{"compound": "Zn₆SeTe₅", "space_group": "Pmm2, no. 25", "method": "PET-MAD-S 1.6 (machine-learned potential)", "shear modulus (VRH average) [GPa]": 24.58, "E_Hill [GPa]": 63.10, "Poisson's ratio (Voigt–Reuss–Hill average)": 0.284, "aggregate compressional wave velocity VP [km s⁻¹]": 3.820, "polycrystalline transverse sound velocity [km s⁻¹]": 2.099, "elastic-constant Debye temperature TD [K]": 230.7}
{"compound": "LiAu", "space_group": "P4/nmm, no. 129", "system": "2 + 2 superlattice", "method": "PBEsol", "V/N [Å3/atom]": 15.5}
{"compound": "Ti₅Si", "space_group": "Cmmm, no. 65", "method": "HSE06", "theoretical energy gap [eV]": 0.00}
{"compound": "IrPd3Cu4", "space_group": "P4/mmm", "method": "r2SCAN+SOC", "density of states within about 0.2 eV of the Fermi energy [states/eV per atom]": 0.870}
{"compound": "CaTlO₆I", "space_group": "P312, no. 149", "method": "SevenNet-0+D3(BJ) (machine-learned potential)", "shear modulus (VRH average) [GPa]": 36.26, "E_Hill [GPa]": 95.72, "elastic stiffness c11 [GPa]": 180.2, "elastic stiffness c12 [GPa]": 107.5, "elastic stiffness c13 [GPa]": 48.75, "elastic stiffness c33 [GPa]": 97.08}
{"compound": "BaCaCuAl", "space_group": "R3m, no. 160", "system": "on the lattice of BaCaCuGa", "method": "HSE06", "theoretical energy gap [eV]": 0.00}
{"compound": "SrCaNI", "space_group": "P-3m1, no. 164", "system": "-1.5% biaxial strain in the (0001) plane, other dimensions held", "method": "r²SCAN", "mean nearest-neighbour (NN) spacing [angstrom]": 2.733, "minimum first-shell distance around Sr [angstrom]": 2.596, "largest Sr–ligand distance in the first coordination shell [angstrom]": 2.596}
{"compound": "CsWBr₆", "space_group": "R-3m, no. 166", "method": "r²SCAN", "V/N [Å3/atom]": 34.9}